DFT results

a-InGaZnO₄, O vacancy (charge +1; the missing O was bonded to 1 Ga and 2 Zn; nearest metals Zn at 1.8 Å, Ga at 1.8 Å, Zn at 2.3 Å, Zn at 2.6 Å and Zn at 3.2 Å) by LAK on r2SCAN geometries (remark: not checked against measurements; a learned potential made the glass; it may ionize in a larger cell; this form is never the stable one in HSE06) -> standard deviation of the full EPR spectrum due to In, Ga and H hyperfine splittings 30.1 mT, overall ESR hyperfine broadening from In, Ga and H nuclei (standard deviation σ, single dominant nucleus excluded) 7.4 mT, participation ratio P of the spin distribution (~170-atom cell, whole cell = 1) 0.054
Co(0001) (bare) versus SiOCH, represented by methylated amorphous SiO₂ with 2.8 Si–CH₃ and 1.4 OH per nm², initial uptake of bis(ethylcyclopentadienyl)ruthenium after the inhibitor 3-hexyne (100 Pa; a full layer wherever it stays), p_precursor = 10 Pa by transition-state theory on optB88-vdW//r2SCAN+rVV10 (no better than guessing on published processes) (remark: r2SCAN+rVV10 missed its lab check on sticking probabilities; first steps on ideal surfaces, not a film's selectivity; one patch of a glass that a learned potential made; the limits are for a further step that takes 1 s or no time; the slab may have a lower form; this approach missed its lab check on selectivity; uptake on Co(0001) is rough; uptake on SiOCH may be too high) -> lower bound on log10(r_uptake on Co(0001) / r_uptake on SiOCH) at 150 °C -5.3, upper limit of log10(R_Co(0001)/R_SiOCH) for uptake at 150 °C -1.6
gas-phase oxidative addition Rh(EtCp) + NH3 → RhH(EtCp)(NH2) by PBE0-D3(BJ)//ωB97X-D3(BJ) (remark: the same calculation in ωB97M-V missed its lab check on activation energies) -> activation enthalpy at 298 K relative to the separated reactants on the singlet surface 12.8 kJ/mol
atomic C adsorbed on Si-terminated hexagonal MoSi2(10-11) by rev-vdW-DF2 -> net Bader charge of the adsorbate -2.34 e, adsorbate-induced work function change, one adsorbate per 1.07 nm² -0.19 eV, highest adsorbate normal-mode frequency (harmonic approximation) 742 cm⁻¹
the gas-phase reaction Rh(Me-amd)(CO)2 → Rh(Me-amd)(CO) + CO, Me-amd: N,N'-dimethylacetamidinate by a collision-limit estimate on PBE0-D3(BJ) with Lindemann falloff (remark: not checked against measurements) -> upper bound on the rate constant as log10(k/s⁻¹), 300 °C, 100 Pa N₂ -2.4
β-Si₃N₄(0001) surface terminated with 6.0 NH₂ and 6.0 NH per nm², band of the Si-C stretch of CH3 bonded to Si (mixed with the skeletal bend at Si bonded to C and three N; rock of CH3 bonded to Si; the lower in wavenumber of 2 such; one mode per cell) at the reacting site after the step N-H* + SiMe2(NMe2)2 → N-SiMe(NMe2)2* + CH4, slab model with a cell area of 1.5 nm² by PBEsol (remark: the product may have lower forms) -> mean length of the bonds involved in the stretch 1.873 Å
the gas-phase dissociative ionization e⁻ + GaH2I → GaHI + H⁺ + 2 e⁻ by CCSD(T)//ωB97X-D3(BJ) (remark: not checked against measurements) -> 0 K thermochemical limit for the reaction 16.88 eV
F in place of one Rh atom 0.2 Å below the Al/Rh-terminated RhAl(110) surface, F relaxes off the site by rev-vdW-DF2 (remark: this method missed its lab check on pure metals) -> F-for-Rh substitutional energy with μ(F) = E(HF, gas) − ½E(H₂, gas) and μ(Rh) = E(solid Rh) per atom 0.36 eV, energy change on moving the impurity to this site from an equivalent site 4.3 Å below the surface -2.67 eV